Computed values

r²SCAN+rVV10 gives one adsorbed Pb atom on an Ta(110) substrate (remark: this method missed its lab check on metal adatoms) an adatom adsorption energy E_ads (gas-phase atom as zero, negative if bound) of -4.023 eV.
DFT-PBEsol gives one adsorbed Al atom on an Hf(0001) substrate (remark: the same calculation in r2SCAN+rVV10 missed its lab check on metal adatoms) an adatom adsorption energy E_ads (gas-phase atom as zero, negative if bound) of -3.797 eV.
DFT-PBEsol predicts that a single Zr adatom on clean AlN(101̄0) (remark: the same calculation in r2SCAN+rVV10 missed its lab check on metal adatoms) has an adatom adsorption energy E_ads (gas-phase atom as zero, negative if bound) of -5.188 eV.
r²SCAN+rVV10 predicts that a single N adatom on clean InP(110) (remark: not checked against measurements; the adatom is metastable, as it's lower once it enters or rearranges the surface) has an adatom adsorption energy E_ads (gas-phase atom as zero, negative if bound) of -2.916 eV.